First-principles data

- rhombohedral Ca4RhAu3 in R-3m: PBEsol lowest optical phonon at the zone centre (negative if imaginary) 44.39 cm⁻¹
- monoclinic Ag2SiTe3 in P21/c: PET-OMAD-S (machine-learned potential) lowest optical phonon at the zone centre (negative if imaginary) 30.33 cm⁻¹
- tetragonal LaPdAuGe2 in P4/nmm: PBEsol lowest optical phonon at the zone centre (negative if imaginary) 48.90 cm⁻¹
- TaV4Mo5 in P4/mmm: PBEsol lowest optical phonon at the zone centre (negative if imaginary) 44.94 cm⁻¹